Simulation summary

Crystal, System, Functional, Remark, "log₁₀(r(TiSi₂(001))/r(HfO₂)), T = 250 °C"
bare C54-TiSi₂(001) surface relative to amorphous HfO₂ (OH density 6.7 nm⁻²), "initial uptake of MoO2Cl2 after the inhibitor (dimethylamino)trimethylsilane (100 Pa; a full layer wherever it stays), gas-phase precursor at a pressure of 10 Pa", transition-state theory on r2SCAN+rVV10 (no better than guessing on published processes), "this method missed its lab check on sticking probabilities; first steps on ideal surfaces, not a film's selectivity; one patch of a glass that a learned potential made; the slab has a lower form; this approach missed its lab check on selectivity", 2.0